Simulation summary

Within r²SCAN, an O atom (bonded to 1 In, 1 Ga and 1 Zn; 3.95 Å from the defect) at an O vacancy with one H 3.2 Å away (charge -1; as H on metal; the missing O was bonded to 3 In and 1 Ga; the metals nearest to the vacant site are Zn at 1.4 Å, In at 1.8 Å, In at 2.3 Å, Ga at 3.0 Å and Ga at 3.5 Å) in low-density amorphous InGaZnO₄ (5.53 g/cm³) (remark: not checked against measurements; a learned potential made the glass; metals trap two of the electrons, and in HSE06 such forms are almost never as stable as charge +1; includes a lasting rearrangement of the glass; without the cell's charged background, about 0.2 eV higher per unit of positive charge; with the core hole its sign may differ) is found to have an initial-state chemical shift of the O 1s binding energy from its mean in the defect-free film of 0.20 eV and an O 1s binding energy shift without final-state effects, relative to the same atom in the absence of the defect of 0.32 eV.

An O atom (bonded to 3 Ga; 3.51 Å from the defect) at interstitial H (charge -1; as a hydroxyl; nearest metals Ga at 2.5 Å, Zn at 2.5 Å, Ga at 2.6 Å, Ga at 2.7 Å and Ga at 2.9 Å) in amorphous Ga-Zn-O with Ga:Zn = 5:1 was studied in r²SCAN (remark: not checked against measurements; a learned potential made the glass; metals trap two of the electrons; without the cell's charged background, about 0.2 eV higher per unit of positive charge; with the core hole its sign may differ), where its initial-state chemical shift of the O 1s binding energy from its mean in the defect-free film equals 0.03 eV and its O 1s binding energy shift without final-state effects, relative to the same atom in the absence of the defect equals -0.17 eV.

An O atom (neighbours Ga at 1.85 Å (which has 4 O), Ga at 1.89 Å (4 O), Zn at 2.13 Å (2 O), Zn at 2.20 Å (5 O); 3.36 Å from the defect) at an O vacancy holding one H (charge -1; as H on metal; the missing O was bonded to 1 Ga and 3 Zn; nearest metals Zn at 1.6 Å, Zn at 2.2 Å, Zn at 2.2 Å, Ga at 2.3 Å and Zn at 3.3 Å) in amorphous Ga-Zn-O with Ga:Zn = 1:5 was studied in r²SCAN (remark: not checked against measurements; a learned potential made the glass; it may ionize in a larger cell; metals trap two of the electrons, and in HSE06 such forms are almost never as stable as charge +1; without the cell's charged background, about 0.2 eV higher per unit of positive charge; with the core hole its sign may differ), where its initial-state chemical shift of the O 1s binding energy from its mean in the defect-free film equals -0.01 eV and its O 1s binding energy shift without final-state effects, relative to the same atom in the absence of the defect equals -0.78 eV.

An O atom (bonded to 1 Ga and 3 Zn; 3.44 Å from the defect) at interstitial H (charge -1; as a hydroxyl; nearest metals Zn at 2.5 Å, Ga at 2.6 Å, Ga at 2.6 Å, Zn at 2.7 Å and Zn at 2.9 Å) in amorphous Ga-Zn oxide (Ga:Zn = 1:1) was studied in r²SCAN (remark: not checked against measurements; a learned potential made the glass; metals trap two of the electrons; without the cell's charged background, about 0.2 eV higher per unit of positive charge; with the core hole its sign may differ), where its initial-state chemical shift of the O 1s binding energy from its mean in the defect-free film equals 0.03 eV and its O 1s binding energy shift without final-state effects, relative to the same atom in the absence of the defect equals -0.52 eV.

Within r²SCAN, an O atom (bonded to 2 In and 2 Zn; 2.77 Å from the defect) at interstitial H (charge -1; as H on metal; nearest metals Zn at 1.6 Å, Zn at 1.7 Å, Zn at 2.8 Å, Zn at 2.8 Å and Ga at 3.0 Å) in amorphous InGaZnO_x (In/Ga/Zn molar ratio 2/1/3) (remark: not checked against measurements; a learned potential made the glass; usually not the lowest form at this charge; without the cell's charged background, about 0.2 eV higher per unit of positive charge; with the core hole its sign may differ) is found to have an initial-state chemical shift of the O 1s binding energy from its mean in the defect-free film of -0.18 eV and an O 1s binding energy shift without final-state effects, relative to the same atom in the absence of the defect of -0.03 eV.

An O atom (bonded to 3 In; 3.07 Å from the defect) at an O vacancy with one H 3.7 Å away (charge -1; as H on metal; the missing O was bonded to 2 In and 1 Ga; the metals nearest to the vacant site are In at 2.0 Å, In at 2.0 Å, In at 3.4 Å, In at 3.4 Å and In at 3.5 Å) in amorphous In-Ga-O with In:Ga = 3:1 was studied in r²SCAN (remark: not checked against measurements; a learned potential made the glass; metals trap two of the electrons, and in HSE06 such forms are almost never as stable as charge +1; without the cell's charged background, about 0.2 eV higher per unit of positive charge; with the core hole its sign may differ), where its initial-state chemical shift of the O 1s binding energy from its mean in the defect-free film equals -0.37 eV and its O 1s binding energy shift without final-state effects, relative to the same atom in the absence of the defect equals -0.01 eV.

An O atom (bonded to 1 Ga and 3 Zn; 3.74 Å from the defect) at an O vacancy (charge +2; the missing O was bonded to 4 Zn; nearest metals Zn at 1.9 Å, Zn at 2.1 Å, Zn at 2.4 Å, Zn at 3.0 Å and Zn at 3.3 Å) in amorphous Ga-Zn oxide (Ga:Zn = 1:2) was studied in r²SCAN (remark: not checked against measurements; a learned potential made the glass; without the cell's charged background, about 0.2 eV higher per unit of positive charge; with the core hole its sign may differ), where its initial-state chemical shift of the O 1s binding energy from its mean in the defect-free film equals 0.24 eV and its O 1s binding energy shift without final-state effects, relative to the same atom in the absence of the defect equals 0.13 eV.

Within r²SCAN, an O atom (bonded to 3 In and 1 Zn; 3.74 Å from the defect) at an O vacancy (charge 0; the missing O was bonded to 3 In and 1 Ga; nearest metals In at 1.7 Å, In at 2.3 Å, Ga at 2.5 Å, Ga at 2.8 Å and In at 2.8 Å) in amorphous InGaZnO_x (In/Ga/Zn molar ratio 2/3/1) (remark: not checked against measurements; a learned potential made the glass; with the core hole its sign may differ) is found to have an initial-state chemical shift of the O 1s binding energy from its mean in the defect-free film of 0.57 eV and an O 1s binding energy shift without final-state effects, relative to the same atom in the absence of the defect of 0.24 eV.

An O atom (bonded to 2 In and 1 Ga; 3.98 Å from the defect) at interstitial H (charge -1; as H on metal; nearest metals In at 1.8 Å, In at 2.0 Å, In at 3.0 Å, In at 3.4 Å and Ga at 3.5 Å) in amorphous In-Ga-O with In:Ga = 2:1 was studied in r²SCAN (remark: not checked against measurements; a learned potential made the glass; usually not the lowest form at this charge; includes a lasting rearrangement of the glass; without the cell's charged background, about 0.2 eV higher per unit of positive charge; with the core hole its sign may differ), where its initial-state chemical shift of the O 1s binding energy from its mean in the defect-free film equals -0.19 eV and its O 1s binding energy shift without final-state effects, relative to the same atom in the absence of the defect equals -0.02 eV.

Within r²SCAN, an O atom (bonded to 3 Ga; 3.47 Å from the defect) at interstitial H (charge -1; as H on metal; nearest metals Ga at 1.7 Å, Zn at 1.9 Å, Zn at 2.6 Å, Ga at 3.1 Å and Ga at 3.3 Å) in amorphous InGaZnO_x (In/Ga/Zn molar ratio 1/4/1) (remark: not checked against measurements; a learned potential made the glass; usually not the lowest form at this charge; without the cell's charged background, about 0.2 eV higher per unit of positive charge; with the core hole its sign may differ) is found to have an initial-state chemical shift of the O 1s binding energy from its mean in the defect-free film of 0.62 eV and an O 1s binding energy shift without final-state effects, relative to the same atom in the absence of the defect of 0.04 eV.

Within r²SCAN, an O atom (bonded to 3 Ga; 2.73 Å from the defect) at an O vacancy (charge +2; the missing O was bonded to 3 Ga; nearest metals Ga at 1.9 Å, Ga at 1.9 Å, Ga at 2.0 Å, Ga at 3.1 Å and Ga at 3.2 Å) in amorphous Ga₂O₃ (a-Ga₂O₃) (remark: not checked against measurements; a learned potential made the glass; without the cell's charged background, about 0.2 eV higher per unit of positive charge; with the core hole its sign may differ) is found to have an initial-state chemical shift of the O 1s binding energy from its mean in the defect-free film of 0.57 eV and an O 1s binding energy shift without final-state effects, relative to the same atom in the absence of the defect of 0.17 eV.

An O atom (bonded to 3 Ga; 3.16 Å from the defect) at an O vacancy (charge 0; the missing O was bonded to 3 Ga; nearest metals Ga at 1.5 Å, Ga at 1.5 Å, Ga at 3.4 Å, Ga at 3.7 Å and Ga at 3.7 Å) in amorphous In-Ga-O with In:Ga = 1:5 was studied in r²SCAN (remark: not checked against measurements; a learned potential made the glass; includes a lasting rearrangement of the glass; with the core hole its sign may differ), where its initial-state chemical shift of the O 1s binding energy from its mean in the defect-free film equals 0.62 eV and its O 1s binding energy shift without final-state effects, relative to the same atom in the absence of the defect equals 0.53 eV.